r2SCAN predicts that intermetallic La3Pt2Sn3 (space group No. 63) has a V/N of 26.3 Å³ per atom.
r2SCAN gives the magnesium uranium hafnium nitride MgUHf2N4 (space group No. 139) a formation enthalpy of -1.59 eV atom⁻¹.